First-principles data

Calculations on a sheet of GeSSe (biaxial strain ε∥ = +3%) with PBEsol (remark: doubtful: the gap is so narrow that the bands may be inverted) yield an orientationally averaged effective hole mass (harmonic average) of 0.390 mₑ.

With r²SCAN, we obtain for PbGe2Se3 [Immm] a D_calc of 6.601 g/cm³, an average nearest-neighbor distance of 2.823 Å, a lattice parameter a of 4.086 Å, a unit-cell edge length b of 5.845 Å, a c-axis lattice parameter of 12.41 Å and an average of the 6 shortest interatomic distances from the Se site of 2.916 Å.

Calculations on Ga4SeS3 [P3m1] with PBEsol (remark: doubtful: it includes the strain energy of another functional's geometry) yield an E_form of -0.7 eV per atom.

Calculations on Pb3C2Ge [P3m1] (-0.75% equibiaxial strain in (0001)) with PBE yield a DOS within ~0.2 eV of EF of 0.252 states/eV per atom, a strain energy Es of 1.180 meV atom⁻¹ and an average in-plane stress (tensile positive) of -0.694 GPa.

With LDA, we obtain for Zr2GeSiO8 [I-4] (remark: doubtful: it includes the strain energy of another functional's geometry) an E_form of -3.2 eV per atom.

With LDA, we obtain for SnPb3Br8 [P-6m2] an atomic volume of 36 A^3/atom.

Calculations on AgCd3VO6 [R-3c] with PBE+U yield a net magnetization of 0.0 Bohr magnetons per atom.

Calculations on ZrAlMo4N6 [P-3m1] with r2SCAN+rVV10 yield a DOS within ~0.4 eV of EF of 0.345 states/eV per atom.

Calculations on Sr2ZrTiO6 [Pmm2] (using the Ba2ZrTiO6 cell parameters) with PBE (remark: doubtful) yield an orientationally averaged effective hole mass (harmonic average) of 1.603 mₑ.

With GW (G0W0 from PBE), we obtain for wurtzite boron phosphide (uniaxial strain ∥ [11-20]: +1.5%) a computed Eg of 1.6 eV. Measurements on unstrained BP (sphalerite) find a band gap of 2.1 eV (298 K, approximate).

With PBE, we obtain for NaBiF2Br2 [P4mm] (+1% biaxial strain in the (001) plane) an ε⊥ (normal to the (001) plane) of -1.330 %.

With MACE-MPA-0 (machine-learned potential), we obtain for PbSrTi2O6 [Fm-3m] a bulk modulus B0 of 174 GPa.

Calculations on Ba2CoVO6 [Pmm2] with AM05+U yield a DOS within ~0.2 eV of EF of 0.139 states/eV per atom, a spin polarization around the Fermi energy of -29.24 % and a highest spin moment of any atom of 2.742 μB.

Calculations on Re3Mn3Sn2 [Pm] with r²SCAN yield a computed Eg of 0.0 eV.

With r²SCAN, we obtain for Hg6SSe2Te3 [P3m1] (+1.8% shear, axes [0001] and [1-100]) a strain energy Es of 0.384 meV atom⁻¹ and a shearing stress (τ) of 0.212 GPa.

Calculations on ScGaN2 [P4/mmm] (using the ScInN2 cell parameters) with LDA yield an isotropic shear modulus μ (Hill approximation) of 90.89 GPa, a VRH Young's modulus of 217.0 GPa, a C11 of 295.4 GPa, a C12 of -21.59 GPa, a C13 of 88.22 GPa and a C33 of 163.2 GPa.

With PW91, we obtain for palladium [Fm-3m] a DOS within ~0.2 eV of EF of 2.099 states/eV per atom and an average electron speed at the Fermi level of 2.938 10⁵ m/s.

With PBE, we obtain for Ca2SbTaO6 [I4/m] (pressurized to 4 GPa) a lattice parameter a of 5.711 Å, a c-axis lattice parameter of 8.317 Å, a D_calc of 5.863 g/cm³, an average nearest-neighbor distance of 2.103 Å, a d_min(Ta–first shell) of 1.972 Å and a first-shell Ta bond distance (max.) of 1.995 Å.

With HSE06@PBE, we obtain for Cd2Bi2S4IBr [Cm] (+3.6% (001) biaxial strain, out-of-plane dimension fixed) a computed Eg of 2.3 eV.

With r²SCAN, we obtain for Ga3Al5As8 [P3m1] (+2.4% biaxial strain in the (11-20) plane, other dimensions held) an orientationally averaged effective hole mass (harmonic average) of 0.210 mₑ, a strain energy Es of 14.22 meV atom⁻¹ and an average in-plane stress (tensile positive) of 4.007 GPa.

Calculations on K2TaNbO6 [Amm2] (-1.5% equibiaxial strain in (001)) with PBEsol yield an ε(0) of 92. As measured, KTa0.50Nb0.50O3 (alloy) has a static permittivity of 290 (at 12.5 GHz, 350 nm film on R-plane sapphire, resonant cavity).

Calculations on BiSbS3 [C2] (+3.6% biaxial strain in the (100) plane) with PBE yield a first-shell Bi bond distance (max.) of 2.645 Å and an ε⊥ (normal to the (100) plane) of -2.078 %.

Calculations on a sheet of RuNiCl6 (+0.5% biaxial strain in its plane) with MACE-MPA-0 (machine-learned potential) yield a strain energy Es of 0.273 meV atom⁻¹ and an avg. in-plane σ2D (tension > 0) of 0.206 N/m.

Calculations on B1 silver bromide (+1% equibiaxial strain in (111)) with GFN1-xTB (tight binding) yield a min. optical phonon freq. at Γ (imag. as negative) of 58.94 cm^-1.